Ca2GeP2 (space group Cmc21), (100) surface, 5.7 Å film; r2SCAN+D3(BJ); workfunction: 3.33 eV
trigonal ordered AlAs0.5Sb0.5 (space group P3m1), neutral Sb vacancy (site 1 of 2), 32-atom supercell; r2SCAN; maximum atom-resolved spin moment: 0.192 μ_B
In4TeS3 (space group Fmm2); LDA; calculated bandgap energy: 0.00 eV
orthorhombic hafnium titanium copper silicide HfTi2Cu4Si4 (space group Imm2); r2SCAN; V/N: 13.9 A^3/atom